First-principles data

## tetragonal Be<sub>2</sub>GaLiSe<sub>4</sub> [I-42m, tetragonal]
DFT-PBEsol results
bulk modulus K: 60 GPa

## tetragonal AgMgP [P4/nmm, tetragonal]
DFT-HSE06 results
bulk modulus K: 83 GPa

## ScPd4ZnGa2 [P4/mmm]
DFT-HSE06 results
bulk modulus K: 143 GPa

## Sr2SeTe [R-3m]
DFT-PBEsol results
bulk modulus K: 40 GPa

## Y2InSn [Amm2]
DFT-PBEsol results
bulk modulus K: 68 GPa

## orthorhombic IrPTe [Pca2<sub>1</sub>, orthorhombic]
PET-MAD-S 1.6 (machine-learned potential) results
bulk modulus K: 145 GPa

## orthorhombic Cu<sub>2</sub>Ni<sub>2</sub>PdSc [Imm2, orthorhombic]
DFT-PBEsol results
bulk modulus K: 171 GPa

## monoclinic CaNi<sub>4</sub>O<sub>4</sub>S<sub>4</sub> [C2/m, monoclinic]
DFT-PBEsol results
bulk modulus K: 98 GPa

## Mo2TaVC2 [Cm]
PET-OMat-S (machine-learned potential) results
bulk modulus K: 226 GPa

## cotunnite-type calcium fluoride
PET-OMAD-S (machine-learned potential) results
bulk modulus K: 76 GPa
observed: bulk modulus 74.5 GPa (PbCl2 type)

## orthorhombic S<sub>3</sub>TeZr<sub>4</sub> [Pmm2, orthorhombic]
DFT-PBEsol results
bulk modulus K: 134 GPa

## CsAgSeF6 [P312]
DFT-PBEsol results
bulk modulus K: 21 GPa

## SrTlClBr2 [P21/m]
DFT-PBEsol results
bulk modulus K: 18 GPa

## CsCl-type GaIr [Pm-3m, cubic]
DFT-r2SCAN results
bulk modulus K: 246 GPa

## monoclinic O<sub>6</sub>Si<sub>2</sub>Ti [C2, monoclinic]
PET-OMAD-S (machine-learned potential) results
bulk modulus K: 16 GPa

## RbMoF6 (rubidium molybdenum fluoride) [R-3, No. 148]
PET-OMat-S (machine-learned potential) results
bulk modulus K: 14 GPa

## monoclinic Br<sub>4</sub>ClIIn<sub>2</sub> [Cm, monoclinic]
rVV10 results
bulk modulus K: 17 GPa

## monoclinic H<sub>2</sub>K<sub>2</sub>Se [C2/c, monoclinic]
PBEsol+SOC results
bulk modulus K: 18 GPa

## MgYScNi2 [I-4m2]
SevenNet-0 (machine-learned potential) results
bulk modulus K: 82 GPa

## ZrRuN [P4/nmm]
DFT-PBEsol results
bulk modulus K: 270 GPa

## NbMo [Fd-3m]
PET-OMAD-S (machine-learned potential) results
bulk modulus K: 203 GPa

## CdTl4Sb4Se [R3m]
SevenNet-l3i5 (machine-learned potential) results
bulk modulus K: 34 GPa

## hexagonal Ga<sub>4</sub>Sc<sub>3</sub>Si<sub>2</sub> [P-62m, hexagonal]
PET-MAD-S 1.6 (machine-learned potential) results
bulk modulus K: 83 GPa

## rhombohedral Mg<sub>4</sub>Se<sub>5</sub>Zn [R3m, rhombohedral]
HISS results
bulk modulus K: 54 GPa